First-principles data

With PBEsol, we obtain for ZnGaNO in Pmc21 a computed min. direct gap of 1.180 eV.